Simulation summary

Calculations on Sn₅Se₄S (I4/mmm) with r2SCAN+rVV10 yield an ε_2^inter(0.5 eV) of 21, an ε_2^inter(0.75 eV) of 18, an ε_2^inter(1 eV) of 20, an ε_2^inter(1.25 eV) of 24, an ε_2^inter(1.5 eV) of 28 and an ε_2^inter(2 eV) of 39.